DFT results

With HSE06 hybrid DFT, we obtain for a substitutional La impurity at the Hf site in 1T-hafnium disulfide (remark: this charge state isn't settled) a shortest La–S bond length, q = +3 of 2.67 Å, a La displacement from the ideal lattice site, charge state +3 of 2.42 Å, a shortest La–S bond length, q = -1 of 2.70 Å and a La displacement from the ideal lattice site, charge state -1 of 0.61 Å.